Simulation summary

Task: estimate the r²SCAN+D4 result for ordered BiSbSe1.5Te1.5 in C2/m, No. 12.
Answer: calculated band gap 0.0 eV

Q: What does r2SCAN give for the (110) intermetallic Mg2Pb surface in Fm-3m, No. 225 (film thickness 14.7 Å) (remark: doubtful: the gap is so narrow that the bands may be crossed or inverted)?
A: The calculated band gap is 0.0 eV.

Q: What does PBEsol give for a (100)-oriented film of intermetallic Ti2Mo3 (~13 Å thick ({211} of the parent cubic lattice), outermost Ti replaced by Ta)?
A: The calculated band gap is 0.0 eV.

Q: What does HSE06@PBE give for a (010) film of InGaAlAs3 (about 10 Å thick ({100} on the underlying tetragonal axes))?
A: The calculated band gap is 1.4 eV.

Task: estimate the PBEsol0 result for ordered Si0.25Ge0.75 in P-4m2, No. 115.
Answer: calculated band gap 1.5 eV

Task: estimate the HSE06 result for ordered AlP0.4As0.6 in R3m, No. 160.
Answer: calculated band gap 2.0 eV

Q: What does HSEsol give for an atomically thin sheet of vanadium tin sulfide VSnS4?
A: The calculated band gap is 0.0 eV.

Task: estimate the HSE06@PBE result for a sheet of PbSnS2 in Amm2 (3 layers).
Answer: calculated band gap 0.8 eV
Experimentally, bulk PbSnS2 (Pnma) has an optical gap of 1.05 eV.